Relaxed structures from a DFT study of the aqueous equilibrium [Sn(H2PO4)(OH)3(H2O)2] + H3PO4 ⇌ [Sn(H2PO4)2(OH)2(H2O)2] + H2O; ligand, in any protonation state: phosphate

They can include metastable forms and fragments. Learned potentials proposed many of the starting structures.

A dissolved species (10 H, 12 O, 2 P and 1 Sn atoms, singlet), relaxed in B3LYP-D4 in a continuum of water:
25
pbc="F F F"
Sn -0.789 0.705 0.353
O -0.306 -0.702 -1.095
P 0.026 -2.206 -0.985
O -0.871 -2.812 0.157
O 1.478 -2.51 -0.821
O -0.439 -2.909 -2.328
O 1.061 0.412 1.233
P 2.498 0.526 0.673
O 3.452 0.982 1.856
O 3.063 -0.911 0.426
O 2.575 1.439 -0.514
O 0.146 2.037 -1.081
O -2.573 0.958 -0.931
O -1.61 -0.754 1.508
O -1.34 2.352 1.337
H -1.253 -2.096 0.78
H -1.386 -2.818 -2.537
H 3.404 1.931 2.067
H 2.44 -1.548 -0.076
H 1.156 1.933 -0.976
H -0.065 2.976 -0.939
H -2.91 0.149 -1.358
H -3.335 1.389 -0.503
H -2.568 -0.646 1.622
H -1.852 2.124 2.131

A dissolved species (10 H, 12 O, 2 P and 1 Sn atoms, singlet), relaxed in B3LYP-D4 in a continuum of water:
25
pbc="F F F"
Sn 0.199 -1.109 0.443
O 1.524 0.493 0.64
P 2.203 1.383 -0.417
O 3.604 1.861 0.152
O 1.445 2.628 -0.761
O 2.524 0.488 -1.669
O -1.106 0.171 -0.684
P -1.822 1.46 -0.311
O -3.199 1.607 -1.053
O -1.072 2.713 -0.812
O -2.07 1.504 1.217
O -0.771 -0.403 2.109
O -1.445 -2.556 0.029
O 1.061 -1.59 -1.344
O 1.188 -2.482 1.516
H 0.405 -1.697 -2.052
H -1.305 -1.086 2.546
H -2.343 -2.178 0.003
H 1.759 -3.017 0.942
H -0.028 2.677 -0.785
H 4.221 1.142 0.376
H -3.902 0.998 -0.76
H -1.572 0.701 1.719
H 1.985 -0.388 -1.671
H -1.484 -3.323 0.629

A dissolved species with 12 outer waters (34 H, 24 O, 2 P and 1 Sn atoms, singlet), relaxed in B3LYP-D4 in a continuum of water:
61
pbc="F F F"
Sn -0.463 -0.226 -0.702
O 0.126 -1.912 -1.776
P 0.421 -3.348 -1.299
O -0.527 -3.662 -0.085
O 1.859 -3.624 -1.003
O -0.004 -4.342 -2.465
O 1.206 -0.458 0.498
P 2.727 -0.402 0.245
O 3.418 0.184 1.521
O 3.304 -1.857 0.196
O 3.05 0.398 -0.998
O 0.75 0.787 -2.188
O -2.016 -0.091 -2.177
O -1.509 -1.418 0.585
O -1.075 1.562 0.02
H -1.017 -2.825 0.269
H -0.94 -4.281 -2.725
H 3.042 1.124 1.824
H 2.736 -2.551 -0.293
H 1.709 0.688 -1.9
H 0.561 1.769 -2.179
H -2.469 -0.984 -2.329
H -2.74 0.522 -1.846
H -2.485 -1.344 0.455
H -0.785 1.679 0.959
O -3.682 1.437 -0.819
H -4.143 2.245 -1.15
H -2.873 1.729 -0.339
O 3.76 -1.51 3.714
H 3.703 -0.872 2.97
H 3.853 -0.961 4.508
O -4.204 -1.132 0.038
H -4.896 -1.263 0.703
H -4.218 -0.175 -0.197
O -0.759 -0.807 3.16
H -0.01 -1.428 3.323
H -1.08 -1.048 2.258
O -3.29 -2.371 -2.251
H -3.947 -2.48 -2.955
H -3.801 -2.115 -1.449
O -0.156 1.748 2.62
H -0.33 0.804 2.902
H -0.649 2.304 3.242
O 1.271 -2.649 3.48
H 1.134 -3.249 4.229
H 2.17 -2.262 3.621
O 2.456 2.412 2.151
H 1.506 2.214 2.351
H 2.461 2.832 1.252
O 2.69 3.192 -0.457
H 1.819 3.37 -0.871
H 2.896 2.271 -0.724
O -5.038 3.613 -1.785
H -4.603 4.027 -2.547
H -5.135 4.332 -1.14
O 0.127 3.312 -1.602
H -0.429 3.92 -2.11
H -0.458 2.859 -0.938
O 5.165 -0.252 -2.644
H 5.398 0.569 -3.1
H 4.417 -0.004 -2.052

A dissolved species with 12 outer waters (34 H, 24 O, 2 P and 1 Sn atoms, singlet), relaxed in B3LYP-D4 in a continuum of water:
61
pbc="F F F"
Sn 0.219 -0.368 0.325
O 2.089 0.559 0.552
P 3.164 0.92 -0.504
O 4.557 0.803 0.204
O 3.038 2.296 -1.093
O 3.102 -0.174 -1.637
O -0.016 0.924 -1.33
P -0.304 2.417 -1.458
O -1.549 2.64 -2.356
O 0.861 3.147 -2.178
O -0.516 3.045 -0.056
O -0.681 1.099 1.46
O -1.721 -1.053 -0.333
O 1.177 -1.701 -0.901
O 0.217 -1.601 1.939
H 0.607 -2.068 -1.597
H -0.338 1.092 2.378
H -2.293 -0.337 -0.766
H 0.947 -2.247 1.877
H 1.772 2.862 -1.794
H 4.618 0.014 0.862
H -2.28 1.941 -2.133
H -0.604 2.317 0.709
H 2.383 -0.878 -1.473
H -2.222 -1.492 0.413
O -4.909 1.468 0.232
H -5.746 0.979 0.238
H -4.384 1.105 0.994
O -2.499 -2.184 1.945
H -1.536 -2.205 2.156
H -2.81 -3.102 1.985
O -3.135 0.764 -1.637
H -3.504 0.216 -2.38
H -3.886 1.033 -1.038
O -3.812 -0.894 -3.653
H -4.676 -1.328 -3.588
H -3.154 -1.588 -3.414
O -1.745 -2.5 -2.764
H -1.712 -2.207 -1.83
H -1.68 -3.466 -2.746
O 4.898 4.312 -0.773
H 5.054 4.395 0.179
H 4.246 3.578 -0.853
O 4.547 -1.101 1.945
H 4.008 -0.61 2.607
H 3.938 -1.799 1.602
O -3.296 0.549 2.215
H -3.247 -0.426 2.236
H -2.394 0.805 1.91
O 2.69 -2.96 1.043
H 2.927 -3.894 0.945
H 2.25 -2.702 0.201
O 2.894 0.719 3.252
H 2.588 0.81 2.326
H 2.067 0.508 3.735
O 0.275 0.151 4.002
H 0.219 -0.641 3.411
H -0.257 -0.053 4.785
O 0.021 -0.555 -3.821
H 0.088 -0.025 -3.005
H -0.55 -1.305 -3.554
